DFT results

Crystal  Space group  Case  Functional  Remark  Result
Br2GeN6Pb  Pm  -  LDA  doubtful  mh* (harmonic average over directions) 2.005 m_0
Fe2PdPtSb4Ti4  I-4  -  r2SCAN  doubtful  mh* (harmonic average over directions) 0.685 m_0
CaO4U  R-3m  -  LDA  doubtful  mh* (harmonic average over directions) 1.711 m_0
Ag2HgGeS3Se  Cm  -  r2SCAN  doubtful  mh* (harmonic average over directions) 0.279 m_0
BiPRh2S2  P21  -  mBJ  -  mh* (harmonic average over directions) 0.535 m_0
H4HfS4Zr  C2/m  -  rVV10  doubtful  mh* (harmonic average over directions) 0.404 m_0
Cu2O2Pb  I41/amd  -  r2SCAN  doubtful  mh* (harmonic average over directions) 1.007 m_0
O8Sn3Zr  Immm  -  r2SCAN  -  mh* (harmonic average over directions) 1.611 m_0; mixing enthalpy with respect to P42/mnm SnO2 and P42/mnm ZrO2 20.80 meV/atom
Ba3O4Pb  Amm2  -  rSCAN  -  mh* (harmonic average over directions) 0.430 m_0
Br6HgRbSc  P312  -  PBEsol  doubtful  mh* (harmonic average over directions) 2.900 m_0
Mo2SSe2Te  Cm  ultrathin sheet, 3 layers  rVV10  -  mh* (harmonic average over directions) 1.009 m_0
Ba2MgSeO6  Fm-3m  -  PBEsol  doubtful  mh* (harmonic average over directions) 1.322 m_0
MgBrAt  C2/m  -  rVV10  doubtful  mh* (harmonic average over directions) 0.657 m_0
Bi4CsKMg4Na2  I4mm  -  LDA  doubtful: the gap is so narrow that the bands may be inverted  mh* (harmonic average over directions) 0.407 m_0
Ge2O12SiZn6  P1  -  WC  -  mh* (harmonic average over directions) 3.415 m_0
As2O8Zn3  P-1  -  r2SCAN+D3(BJ)  -  mh* (harmonic average over directions) 1.679 m_0; maximum zone-centre phonon frequency ω_max of the modelled cell 865.1 cm-1